Simulation summary

| formula | symmetry | system | functional | remark | magnetic moment [μ_B/atom] | lab value |
|---|---|---|---|---|---|---|
| K₂NaUF₆ | Fm-3m, no. 225 | - | PBEsol+SOC | - | 0.2 | - |
| VAu₃ | Pm-3m, no. 221 | using the VPt₃ cell parameters | r2SCAN+rVV10 | - | 0.9 | - |
| L10 CoNi | - | input structure: Cmmm, No. 65 | r2SCAN+SOC | - | 1.3 | CoNi (Fm-3m): saturation moment per atom 1.2 μB (extrapolated to 0 K and infinite field, magnetic induction) |
| Y₂Co₆Al₃B | P-6m2, no. 187 | uniaxially strained by -3% along [0001], zero transverse strain | HSE06 | doubtful | 0.7 | - |